Calculated properties

With GGA-PBE, we obtain for Pd2Fe2CoPtNi2 (space group Pmmm) (periodic 2/2 multilayer) an average nearest-neighbor distance around Co (CN = 12) of 2.608 Å.